ordered Mg₀.₂Zn₀.₈Se [I-4m2, No. 119] / HISS / theoretical energy gap 3.03 eV
Hg₃SSeTe [Cm, No. 8] / Stillinger-Weber (force field) / B0 52 GPa
InAl5N4As2 [R3] / GW (G0W0 from r²SCAN) / theoretical energy gap 1.87 eV
In₃P₂As [Pmm2, No. 25] / PET-OMAD-S (machine-learned potential) / polycrystalline shear modulus in the Voigt-Reuss-Hill approximation 29.24 GPa / VRH-averaged elastic modulus E 75.66 GPa / VRH Poisson's ratio 0.294 / empirical-model Hv 4.415 GPa / longitudinal sound velocity vl (polycrystalline) 4.448 km/s / transverse wave speed cT in a polycrystalline solid 2.403 km/s
In2Ga2AlAs2Sb3 [Cm] / r²SCAN+rVV10 / mean atomic volume 28.2 Å^3/atom
TaCdAg [P4/nmm] / HSE06 (remark: doubtful: it includes the strain energy of another functional's geometry) / formation energy from the elements 0.10 eV/atom
SnZn₂SiSbP₃ [P1, No. 1] / r²SCAN (remark: without LO-TO splitting) / highest phonon wavenumber at q = 0 (without LO–TO splitting) 448 cm-1
PdSi₂ (palladium silicide) [I4/mcm, No. 140] / HSE06 / formation energy from the elements -0.14 eV/atom
PtCd₅ intermetallic [P-62m, No. 189] / HSE06 / DOS near EF (about ±0.2 eV) 0.252 states/eV per atom
SrAl₂C₂ (strontium aluminum carbide) [P-3m1, No. 164], (0001) in-plane biaxial strain of +1%, no out-of-plane cell relaxation / PBEsol / strain energy Es 2.537 meV/atom / average in-plane normal stress (+ tensile, − compressive) 3.049 GPa
AgBaSi₂P₃ [P2₁/m, No. 11] / HSEsol / theoretical energy gap 1.46 eV
cesium lead tribromide [R-3c, No. 167], (0001) plane strained biaxially by +1.5% / HSE06 / εzz (z normal to the (0001) plane) -1.960 %